Simulation summary

[r2SCAN] Si-I, interstitial oxygen neighboring interstitial fluorine (O_i–F_i), charge +1, C1 but nearly Cs symmetry, local vibrational mode: the 3rd highest of 3, mainly a stretch of Si-F: Δω_harm (²⁸Si→³⁰Si, one Si at 1.61 Å from defect O) = -4.9 cm-1
[r2SCAN] wurtzite GaN, nitrogen self-interstitial (N_i), charge +2, C1 but nearly Cs symmetry, local vibrational mode: the 2nd highest of 3, mostly of atoms other than the defect's N, in a phonon gap (remark: its lab check passed, but had no case like this): harmonic mode shift Δν on ¹⁵N labelling of one ¹⁴N site 1.19 Å away from the defect N = -13.1 cm-1
[r2SCAN] 4H-SiC, carbon self-interstitial neighboring boron substituting for carbon (C_i–B_C), 4H polytype, charge -1, Cs symmetry, local vibrational mode: the highest of 3 found about its light atoms, shared by the defect's C and B: ¹¹B→¹⁰B isotope shift of the harmonic frequency for the defect's B atom = 37.8 cm-1, harmonic isotope shift ν(¹³C) − ν(¹²C) for substitution of the defect C atom = -21.7 cm-1
[r2SCAN] baddeleyite-type HfO2, strontium substituting for hafnium neighboring silicon substituting for hafnium (SrHf–SiHf), charge -2, C1 symmetry, local vibrational mode: the 2nd highest of 3 (remark: its lab check passed, but had no case like this): Δω_harm (²⁸Si→³⁰Si at defect Si) = -6.7 cm-1